Simulation summary

Pb2NaRbSe3 (P-1, no. 2) was studied in hybrid DFT (HSE06), where its calculated band-gap energy equals 1.7 eV.

When CuFeS2 (I-42d) is measured, the formation enthalpy is -190.4 kJ/mol (tetragonal, 298 K). Within DFT (r2SCAN), chalcopyrite copper iron disulfide is found to have an enthalpy of formation of -0.5 eV atom⁻¹.